First-principles data

face-centered cubic palladium, Ag_Pd defect, substitution level 1/27 by PBE (remark: doubtful: the average over energy may be far from the value at the Fermi level itself, and can even change the other way) => density of states within about 0.4 eV of the Fermi energy 1.569 states/eV per atom
W3Pd2GeSi3 (Fmm2) by TPSS => density of states within about 0.4 eV of the Fermi energy 0.696 states/eV per atom
iron (Fe) (#225) by PBE (remark: doubtful) => density of states within about 0.4 eV of the Fermi energy 1.651 states/eV per atom
W2MoN3 (P-6m2), Se substituting for N (next to 6 W), under +2% of biaxial strain in the (0001) plane, 1 in 12 by r²SCAN => density of states within about 0.4 eV of the Fermi energy 0.491 states/eV per atom
NiGaS₂BrCl, nanosheet by LDA => density of states within about 0.4 eV of the Fermi energy 0.415 states/eV per atom, maximum local spin moment 0.000 Bohr magnetons
PbCdTe2 (R-3m), neutral Cd vacancy, 28-atom cell by LDA (remark: doubtful) => density of states within about 0.4 eV of the Fermi energy 0.327 states/eV per atom
SrAlSi (P-6m2), neutral Sr vacancy, 24-atom cell by PBE => density of states within about 0.4 eV of the Fermi energy 0.359 states/eV per atom
TiVO₄ (#7), Vac_Ti⁰ defect, 36-atom host supercell by PBE => density of states within about 0.4 eV of the Fermi energy 0.198 states/eV per atom, DOS spin polarization near E_F 62.76 %, M_tot per cell 2 Bohr magnetons, maximum local spin moment 0.576 Bohr magnetons
copper (Cu) (#225) by optB88-vdW => density of states within about 0.4 eV of the Fermi energy 0.277 states/eV per atom
Si₃GeSn₂ (#156) by LDA => density of states within about 0.4 eV of the Fermi energy 0.105 states/eV per atom
GeSiCSn (#156), Sb_Sn defect, substitution level 1/9 by LDA => density of states within about 0.4 eV of the Fermi energy 0.130 states/eV per atom
Ti₂VCN₂ (#164), Nb_V defect, substitution level 1/4 by PBE => density of states within about 0.4 eV of the Fermi energy 0.464 states/eV per atom, DOS spin polarization near E_F 1.09 %, M_tot per cell 0.223 Bohr magnetons, maximum local spin moment 0.079 Bohr magnetons
cubic Laves phase SrPd₂ by r²SCAN => density of states within about 0.4 eV of the Fermi energy 0.395 states/eV per atom
NiIr (#123) by PBEsol => density of states within about 0.4 eV of the Fermi energy 1.331 states/eV per atom, ħω_p (directional average) 7.265 eV, intraband plasma frequency ω_p (E ∥ ab) 7.505 eV, intraband plasma energy for polarisation parallel to the c axis 6.758 eV, orientation-averaged ρλ product 4.864 10⁻¹⁶ Ω m², basal-plane resistivity scaling figure of merit (ρ_0λ) 4.681 10⁻¹⁶ Ω m²
Ni₆CuAu₅ (#25) by r²SCAN => density of states within about 0.4 eV of the Fermi energy 0.762 states/eV per atom, maximum local spin moment 0.674 Bohr magnetons
TiTaCN (R3m), O substituting for N, 14.3% O by MS2 (remark: doubtful: the average over energy may be far from the value at the Fermi level itself, and can even change the other way) => density of states within about 0.4 eV of the Fermi energy 0.333 states/eV per atom